harmonic transition-state theory on optB88-vdW//rev-vdW-DF2 gives the step H$_{2}$O* + Cl* → HCl* + OH* on Ru(0001) with a preadsorbed Cl coverage of 5.9 nm⁻² (surface cell area 1.02 nm²) (remark: the same calculation in rev-vdW-DF2 missed its lab check on clean surfaces' barriers) a common logarithm of the rate constant of the forward reaction in s⁻¹ per site, at 200 °C and unit coverages of -0.6, a common logarithm of the rate constant of the forward reaction in s⁻¹ per site, at 300 °C and unit coverages of 1.8, a common logarithm of the rate constant of the forward reaction in s⁻¹ per site, at 400 °C and unit coverages of 3.5 and a log10 of the reverse rate constant in s⁻¹ at 300 °C, per site at unit coverages of 11.8.
harmonic transition-state theory on optB88-vdW//rev-vdW-DF2 gives H$_{2}$* → 2 H* on EtCp-precovered Ir(211) (2.2 EtCp/nm²) (surface cell area 1.82 nm²) (remark: the same calculation in rev-vdW-DF2 missed its lab check on clean surfaces' barriers; the saddle is mainly another motion than the bond's breaking) a log10 of the rate constant of the forward reaction in s⁻¹ at 200 °C of 10.2, a log10 of the rate constant of the forward reaction in s⁻¹ at 300 °C of 10.4, a log10 of the rate constant of the forward reaction in s⁻¹ at 400 °C of 10.5 and a log10 of the reverse rate constant in s⁻¹ at 300 °C, per site at unit coverages of 2.6.